Calculated properties

MgYPd4Pb2 in C2/m; SevenNet-0 (machine-learned potential); volume 19.6 Å³ per atom
Ga2Te3 in I4_1md, antimony replacing tellurium (2-fold site), 1 in every 18 substituted; PBE0; calculated widest DOS gap near the Fermi level EF 1.539 eV; calculated E_LUMO − E_HOMO 1.539 eV; total spin moment ms of the cell 1 μ_B; largest single-site spin moment (m_max) 0.384 μ_B [experiment: undoped Ga2Te3 (sphalerite type, F-43m): band gap 1.1 eV]
CsAgAu2Se2 in C2/m, neutral Se-on-Ag antisite, 36-atom cell, from the pure elements; PBEsol; formation energy E_f 1.04 eV
α-SrSiO3 in C2/c, Cu substituting for Si (site 2 of 2), 1 in 6; HSE06; ΔE_sub 10.54 eV